[DFT-HSE06] anti-Ruddlesden–Popper Ca4As2O (I4/mmm): computed band gap = 1.93 eV
[DFT-r2SCAN] SbB₃O₆ (C2, no. 5): bulk modulus = 59 GPa
[DFT-r2SCAN] TiW₂O₈ (P2/c, no. 13), (0 1 1) face: surface energy = 0.34 J/m2
[r2SCAN+rVV10] thorium dicarbide (ThC₂) (I4/mmm, no. 139): energy of formation = -0.37 eV/atom; vs experiment: ThC2 (monoclinic, C2/c): formation enthalpy -117.2 kJ/mol (298 K)
[r2SCAN+rVV10] TbMgSb (I4/mmm, no. 139): bulk modulus = 68 GPa
[DFT-r2SCAN] ScTa₄C₄ (I4/m, no. 87): energy of formation = -0.78 eV/atom
[DFT-r2SCAN] LaPt₄Zn₆ (P6̄m2, no. 187): energy of formation = -0.68 eV/atom
[DFT-r2SCAN] MnFeB (Fmmm, no. 69), (1 3 1) face: surface energy = 2.33 J/m2
[r2SCAN, with faces that a learned potential relaxed and DFT didn't] ScHfRu₂ (Fm3̄m, no. 225): formation energy of a 5 nm particle, from slabs that a learned potential relaxed and DFT didn't = -0.412 eV per atom
[DFT-r2SCAN] Y₂PdGa (Pmma, no. 51), neutral Ga monovacancy, in the gallium-rich limit: defect formation energy = 2.10 eV
[DFT-HSE06] KCuHfTe₃ (P2₁/m, no. 11): computed band gap = 0.55 eV
[DFT-HSE06] Bi2(SO4)3 (C2/c): computed band gap = 6.00 eV